[DFT-r2SCAN] HfAuAl in P6₃/mmc, No. 194, using the NbAuAl cell parameters (remark: without LO-TO splitting): highest phonon wavenumber at q = 0 (without LO–TO splitting) = 344 cm-1
[DFT-HSE06] Heusler TiFe₂Sn in Fm-3m, No. 225: calculated minimum vertical band gap = 1.632 eV